## V₆O₇F₅ (space group P1)
r2SCAN+U shifted to the HSE06 gap results
refractive index n at 31° from [100] (λ = 589 nm): 2.29
RI (λ = 589 nm, close to the ac-plane normal): 2.50
principal refractive index at 589 nm (axis inclined 33° to c): 3.58